Calculated properties

NH₃ on Si-terminated NiSi₂(111) was studied in optB88-vdW//rev-vdW-DF2 (remark: the same calculation in rev-vdW-DF2 missed its lab check on binding energies), where its harmonic ΔG_ads at 200 °C, 10 Pa equals 0.38 eV, its harmonic ΔG_ads at 300 °C, 10 Pa equals 0.60 eV and its harmonic ΔG_ads at 400 °C, 10 Pa equals 0.81 eV. BH₂Cl on Mo(321) was studied in RPBE//rev-vdW-DF2 (remark: the same calculation in rev-vdW-DF2 missed its lab check on binding energies; some starts fell apart, so it may be short-lived), where its harmonic ΔG_ads at 200 °C, 10 Pa equals -0.73 eV, its harmonic ΔG_ads at 300 °C, 10 Pa equals -0.47 eV and its harmonic ΔG_ads at 400 °C, 10 Pa equals -0.21 eV. Within r²SCAN+rVV10//rev-vdW-DF2, SiH₃OCH(CH₃)₂ adsorbed on C49 TiSi₂(021) with Si termination (a < c < b setting) (remark: the same calculation in rev-vdW-DF2 missed its lab check on binding energies) is found to have a harmonic ΔG_ads at 200 °C, 10 Pa of 0.70 eV, a harmonic ΔG_ads at 300 °C, 10 Pa of 0.96 eV and a harmonic ΔG_ads at 400 °C, 10 Pa of 1.21 eV. Within rev-vdW-DF2, cyclo[CH₂CH₂CH₂CH₂CH₂CH₂CHCH](ads) on Ru(0001) (remark: this method missed its lab check on binding energies) is found to have a harmonic ΔG_ads at 200 °C, 10 Pa of -0.57 eV, a harmonic ΔG_ads at 300 °C, 10 Pa of -0.28 eV and a harmonic ΔG_ads at 400 °C, 10 Pa of 0.01 eV.